W5Cr (P4/mmm) by PET-OMat-S (machine-learned potential) => bulk modulus 282 GPa
ScMnPb (P63/mmc) by PBEsol => bulk modulus 83 GPa
PtAlSn (F-43m) by LDA => bulk modulus 134 GPa
CsRb2Br3 (P-3m1) by PBEsol => bulk modulus 13 GPa